Calculations on the germanium–sulfur complex (Ge_Si–S_O) in α-quartz SiO₂ (P3₂21, no. 154) (charge -1, spin 1/2, about C1 symmetry, nucleus: O with 1 Si at 1.58 Å and 1 Ge at 1.82 Å, 1.82 Å from the atom with the most spin) with DD-PBE0 on HSE06 geometries (remark: a lower, rearranged state exists) yield a ¹⁷O hyperfine coupling (A_xx + A_yy + A_zz)/3 of -25.6 MHz, an electron–nuclear dipolar coupling constant T for ¹⁷O (A∥ = A_iso + 2T) of -2.23 MHz, a nuclear quadrupole coupling constant of ¹⁷O of -6.00 MHz and a Voronoi atomic spin population ρ of 0.013 electrons.
With r²SCAN, we obtain for Zn2SnO4 (P4122) with Si on 3.12% of the Zn sites (7.7×10²⁰ cm⁻³) (periodic array of neutral dopants, site beside 4 O, at the undoped r2SCAN lattice, a competing form, moved to the site beside 6 O, site symmetry 2) (remark: not checked against measurements) a ΔE relative to the preferred form with site symmetry 2 of 0.11 eV, a mean radius R_1 of the first coordination shell of Si of 1.840 Å, a min. NN distance of Si of 1.796 Å, a length of the longest bond between silicon and its nearest neighbours of 1.894 Å and a distance of Si from the ideal lattice position of 0.08 Å.
With r²SCAN, we obtain for an O atom (bonded to 3 Ga; 3.55 Å from the defect) at an O vacancy (charge 0; the missing O was bonded to 2 In and 2 Ga; nearest metals Ga at 1.5 Å, In at 1.8 Å, In at 2.2 Å, Ga at 2.5 Å and Ga at 3.7 Å) in amorphous In-Ga-O with In:Ga = 1:2 (remark: not checked against measurements; a learned potential made the glass; with the core hole its sign may differ) an O 1s XPS binding energy shift (initial-state approximation) referenced to the mean of all O sites in the defect-free film of 0.09 eV and a change in the atom's initial-state O 1s binding energy on introducing the defect of 0.08 eV.
With harmonic transition-state theory on r²SCAN+rVV10//rev-vdW-DF2, we obtain for the reaction Mo(C6H6)2* + O* → Mo(C6H6)* + cyclo[CH(O)CHCHCHCHCH]* on Mo(110) (remark: the same calculation in rev-vdW-DF2 missed its lab check on barriers; an adsorbate's ring lies on the surface, and has nearly left its metal; the path may rise further; only an estimate, as no saddle converged) a log10 of the backward rate constant in site⁻¹ s⁻¹ at 300 °C and unit coverages of -12.3.
Calculations on an O atom (bonded to 4 In; 2.76 Å from the defect) (the lower in coupling of 2 such) at an O vacancy holding one H (charge +1; as H on metal; the missing O was bonded to 4 In; nearest metals In at 2.0 Å, In at 2.2 Å, In at 2.4 Å, In at 2.6 Å and In at 3.3 Å) in amorphous In-Ga-O with In:Ga = 3:1 with LAK on r²SCAN geometries (remark: such values missed their lab check; a learned potential made the glass) yield a C_Q (e²qQ/h) of ¹⁷O of -2.79 MHz.
With one-shot HSE06 on r²SCAN+rVV10 orbitals and geometries, we obtain for a freestanding anatase (I41/amd) TiO₂ (101) slab with 6 cation layers (2×1, bare, 1 La for Ti and 1 interstitial H per cell (39 Å²), dopants in the middle layers of the film) (remark: not checked against measurements; the k-mesh can miss a band edge) an ionization energy (IE) on the side with the higher vacuum energy of 8.33 eV and an ionization energy of the surface with the lower vacuum level of 8.21 eV.
With PBE0-D3(BJ)//ωB97X-D3(BJ), we obtain for the reactant complex of the gas-phase protolysis Rh(CH2CHCHCH2)Cp + CH3C(O)OH → Rh(CH2CHCHCH2)(CH3C(O)O) + CpH (singlet) (remark: not checked against measurements) a H − H(separated reactants) at 298 K of -33.3 kJ/mol.
Calculations on the CF₂/monoclinic ZrO₂(001) adsorption system, bare surface (intact molecule, surface coverage 0.93 nm^-2) with r²SCAN+rVV10 (remark: the surface is metastable, as it has a lower form; at best metastable, as a reacted form is lower in r2SCAN+rVV10; a bond of the surface opens) yield a Bader charge on the adsorbate (net, positive for electron loss) of -0.12 e and a vacuum-level change caused by the adsorbate of 0.52 eV.
Calculations on vanadium interstitial migration in cubic HfN (Fm-3m, no. 225) with r²SCAN (remark: not checked against measurements) yield an activation energy for migration in three dimensions of 0.88 eV and a highest saddle-point energy along the V diffusion path relative to bulk V of 9.45 eV.
Calculations on a near-interface Si-O bond (regular, non-defective) in the SiO₂/Si₀.₅Ge₀.₅(001) stack, Si₀.₅Ge₀.₅ strained to Si (0.8 Å into the amorphous SiO2 from interface 1, total charge 0, reaction: Si-O + H2 → Si-H + H-O) with r²SCAN+rVV10 + transition-state theory with a kT/h prefactor (remark: one path at one site in one model; not checked against measurements) yield a log10(k_f/s⁻¹) with zero-point energy correction at 125 °C of -27.4, a log10(k_f/s⁻¹) with zero-point energy correction at 400 °C of -10.7, a common logarithm of the zero-point-corrected back-reaction rate in s⁻¹ at 125 °C of 5.4 and a common logarithm of the zero-point-corrected back-reaction rate in s⁻¹ at 400 °C of 8.7.
Calculations on c-[CCCHCHCHCH]* → CCHCHCHCHC* on Ir(100) with RPBE//rev-vdW-DF2 yield a reaction barrier measured from the adsorbed reactant of 1.83 eV.
With transition-state theory on HSE06-D3(BJ)//r²SCAN+rVV10, we obtain for the reaction Si2H6(g) → SiH3* + SiH3* (dissociative adsorption) at the two atoms of one dimer (bare As and bare As) on clean AlAs(001)-c(4×4)β (the dimer is the middle one of its block, 1.28 nm² cell) (remark: r2SCAN+rVV10 missed its lab check on barriers) a log10 of the gas-surface reaction rate per available site (s⁻¹) at a reactant partial pressure of 1 Torr and 400 °C of -7.4, a log10 of the gas-surface reaction rate per available site (s⁻¹) at a reactant partial pressure of 1 Torr and 550 °C of -5.6, a log10 of the gas-surface reaction rate per available site (s⁻¹) at a reactant partial pressure of 1 Torr and 700 °C of -4.3, a log10(k_f/s⁻¹) at 400 °C starting from the adsorbed pre-reaction complex of -1.3, a log10(k_f/s⁻¹) at 550 °C starting from the adsorbed pre-reaction complex of 1.1 and a log10(k_f/s⁻¹) at 700 °C starting from the adsorbed pre-reaction complex of 2.8.
With r²SCAN+rVV10//rev-vdW-DF2, we obtain for the decomposition of surface-bound Mo(PF₃)₆ to surface-bound Mo(PF₃)₅ and PF₃ on silicon-terminated Mo₅Si₃(110) (remark: the same calculation in rev-vdW-DF2 missed its lab check) a reaction barrier measured from the adsorbed reactant of 1.42 eV and a transition-state energy relative to the gas-phase reactant of 0.83 eV.
Calculations on the reaction Ge-O + HCl → Ge-Cl + H-O of one molecule with one Ge-O bond in GeO₂ (amorphous) (at the saddle point, site: 1.74 Å Ge–O bond selected for low product energy, Ge coordinated by 4 O, leaving O by 2 Ge, angle to the bond 136°) with r²SCAN+rVV10 (remark: a learned potential made the glass; the attacked bond doesn't fully break) yield an imaginary normal-mode frequency with the remainder of the glass matrix immobilized of 603 cm⁻¹, a Ge(attacked)–O(leaving) distance of 1.85 Å, a Ge–Cl distance (attacked atom to the molecule's Cl) of 2.63 Å, a separation between the incoming molecule's Cl and the transferred H of 1.53 Å and an O···H distance (leaving atom to transferred atom) of 1.24 Å.
With PBEsol on rescaled r²SCAN geometries, we obtain for a single O atom inserted into amorphous Ti₃₈B₂₅N₃₇ (single-cell value without ZPE, topmost saddle of the optimal percolation path, neighbors Ti (1.82 Å), Ti (1.85 Å), Ti (1.91 Å)) (remark: not checked against measurements; for H in metallic glasses such barriers are mostly above the measured ones; a learned potential made the glass) a permeation activation energy E_P per atom relative to O₂ gas in its triplet state of -0.77 eV.
With LDA on r²SCAN+rVV10 geometries, we obtain for a free-standing (011) slab of monoclinic (P21/c) Hf₀.₅Zr₀.₅O₂ with 8 cation layers (alternating Hf/Zr layers, coverage of 1 HCl per 38 Å² surface cell on each side) (remark: not checked against measurements) a γ_surf (mean of both faces, relative to the crystal and free HCl at 0 K) of 0.56 J m⁻², an energy above the monoclinic bulk (space group P21/c), with HCl referenced to the free molecule at 0 K of 165.2 meV per cation and a [E(slab + n HCl) − E(bare slab) − n E(HCl)]/n of -2.801 eV.
Calculations on an O atom (bonded to 3 In and 1 Zn; to 4 In without the defect; 3.36 Å from the defect) at interstitial H (charge -1; as a hydroxyl; nearest metals In at 2.6 Å, In at 2.7 Å, In at 2.7 Å, In at 3.0 Å and In at 3.1 Å) in amorphous In-Zn-O with In:Zn = 5:1 with LAK on r²SCAN geometries (remark: such values missed their lab check; a learned potential made the glass; it may ionize in a larger cell; metals trap two of the electrons, and in HSE06 such forms are almost never as stable as charge +1; includes a lasting rearrangement of the glass) yield a C_Q (e²qQ/h) of ¹⁷O of -1.65 MHz.
With HSE06, we obtain for H-decorated B_Si near the (001) Si–Si₃N₄ interface (3.8 Å on the silicon side of interface no. 1) (remark: one site in one model; shallow levels aren't counted) an equilibrium charge state for any Fermi level position in the Si gap of 0.00 e.
With finite-field PBEsol, we obtain for those unreacted Ge-H bonds that were held in place (1 per cell) around the step SiH2Cl* → SiH* + HCl(g) (at two bonded surface atoms (Ge-SiH2Cl and Ge-H)) on otherwise H-covered Si(110) (1.3 nm² cell) (remark: not checked against measurements; each bond is taken as a local mode) a pre-reaction IR intensity summed over their stretching modes, with the field perpendicular to the surface of 9 km/mol.
With r²SCAN, we obtain for the nitrogen–nitrogen complex (N_S–N_S) in 2H-WS₂ (P6₃/mmc, no. 194) (2H polytype, at the measured lattice, charge 0, Cs symmetry, local vibrational mode: the 4th highest of 8, shared by the defect's N and N) a harm. freq. of 593 cm⁻¹ and an ω_harm (¹⁴N → ¹⁵N at both defect N sites) of 574 cm⁻¹.
With HISS, we obtain for an O vacancy in amorphous Sn-Zn oxide (Sn:Zn = 1:1) (mean over sites, Fermi level at the conduction band minimum, against ½O2) (remark: a learned potential made the glass; not checked against measurements) a defect formation energy E^f[X^q] for q = +2 of 4.24 eV.
With rev-vdW-DF2, we obtain for an ordered monolayer of the phosphonic acid C11H26NO3P (R-PO(OH)2 → RPO3H* + ½ H2, R = 11-aminoundecyl) on bare Cu(100) (5.26 molecules per nm², 2 per cell) (remark: this kind of calculation missed its lab check; such tilts were far too large; a proton has passed between the heads, so the equation gives their average form) a mean polar angle of the tail axes w.r.t. the surface normal of 24 °.
With r²SCAN, we obtain for a cobalt dopant on a niobium site (Co_Nb) in ζ-Nb₂O₅ a Bader charge on Co for defect charge state q = +6 of 1.78 e, a Bader charge on Co for defect charge state q = +1 of 1.78 e, a Bader charge on Co for defect charge state q = 0 of 1.78 e and a Bader charge on Co for defect charge state q = -3 of 1.49 e.
Calculations on a bilayer of GaSe-type GaInS2 (S-In-Ga-S from the bottom) on PtSe2 in AbC BccB stacking (stacking notation starts at the bottom, capitals mark anions, common in-plane lattice imposed on the layers) with LDA (remark: not checked against measurements) yield an energy relative to AbC AbbA stacking of 6.87 meV per unit cell, a spacing of the atomic planes bounding the van der Waals gap of 2.920 Å, a change in electrostatic potential from the bottom vacuum to the top vacuum of 374.4 mV, a rigid-layer shear mode frequency of 14.1 cm⁻¹ and a rigid-layer compressional mode frequency of 28.8 cm⁻¹.
With LAK on r²SCAN geometries, we obtain for an O atom (bonded to 1 In, 1 Ga and 1 Zn; to 1 In, 1 Ga and 2 Zn without the defect; 3.40 Å from the defect) at an O vacancy (charge +2; the missing O was bonded to 3 In and 1 Zn; nearest metals Zn at 2.4 Å, In at 2.4 Å, In at 2.5 Å, In at 2.7 Å and In at 2.9 Å) in amorphous In-Ga-Zn-O (In:Ga:Zn = 1:3:6) (remark: such values missed their lab check; a learned potential made the glass; includes a lasting rearrangement of the glass) a C_Q (e²qQ/h) of ¹⁷O of 4.59 MHz.
With RPBE on rescaled rev-vdW-DF2 geometries, we obtain for one antimony atom incorporated on the titanium sublattice of TiSi at 3.1 Å below the Si/Ti-terminated (210) face (a > c > b) (remark: the same calculation in rev-vdW-DF2 missed its lab check on pure metals) a ΔE for host + SbH₃(g) → host with Sb in place of one Ti + 3/2 H₂(g) + Ti(s) of 3.11 eV and an energy of the impurity at this site relative to the same kind of site 5.1 Å deep (negative means more stable here) of -0.72 eV.
With r²SCAN, we obtain for the boron–oxygen complex (B_Ga–O_As) in zinc-blende GaAs (F-43m, no. 216) (charge -1, Cs symmetry, local vibrational mode: the 2nd highest of 4) a mode kinetic energy fraction on the defect B of 0.91, a mode kinetic energy fraction on the defect O of 0.04, a kinetic energy distribution (KED) fraction for the more strongly contributing of 2 As atoms located 2.13 Å from the defect B of 0.02, a fraction of the mode's kinetic energy on an As atom 2.13 Å from the defect's B (smaller fraction of 2 such atoms) of 0.02 and an angle between ⟨110⟩ and the displacement of the defect B atom of 0 °.
Calculations on a freestanding 0.75 nm thick membrane with (100) surface orientation, made of cubic OsAl (Pm-3m, no. 221) (5 atomic planes, top and bottom surfaces terminated by aluminum) with PBEsol on rescaled r²SCAN geometries yield a density of states at the Fermi level of 0.255 states/(eV atom).
Calculations on a Si atom (bonded to N and 3 C) of intact adsorbed SiMe3(NMe2) on bare GaN(10-10) (coverage 1.01 per nm²) with r²SCAN ΔSCF on r²SCAN+rVV10 geometries (remark: its lab check passed, but had no case like this; at best metastable, as a reacted form is lower) yield a Si 2p3/2 core-level binding energy (CLBE, from the surface's pre-adsorption vacuum level, aligned to one measured peak) of 106.18 eV.
With RPBE on r²SCAN geometries, we obtain for a silver dopant on an aluminum site (Ag_Al) in hexagonal Ta₂AlC (P6₃/mmc, no. 194) (remark: not checked against measurements) a heat of solution of silver (references: bulk Ag and bulk Al) of 1.11 eV.
Calculations on the gas-phase dissociation Co(vtms)(CO)2(NO)⁺ → Co(CO)2(NO) + SiMe3(vinyl)⁺ (vtms: vinyltrimethylsilane) with ωB97M-V//ωB97X-D3(BJ) (remark: not checked against measurements; spin-contaminated) yield a ΔE_diss(0 K) of 3.29 eV.
Calculations on the silicon–tungsten complex (Si_Hf–W_Hf) in monoclinic HfO₂ (charge +1, spin 1/2, about C1 symmetry, nucleus: Hf with 7 O at 2.06 to 2.28 Å, 3.43 Å from the atom with the most spin) with DD-PBE0 on HSE06 geometries yield a Voronoi atomic spin population ρ of 0.005 electrons.